N-for-O substitution near the SiO₂/Si₃N₄ interface, within a-SiO₂, 5.2 Å beyond interface 2, first shell of 2 Si by r²SCAN (remark: one site in one model; shallow levels aren't counted) -> most stable defect charge state with the Fermi energy at the amorphous Si₃N₄ valence-band edge 0.00 e, stable charge state with the Fermi level at the conduction band minimum of a-Si₃N₄ -1 e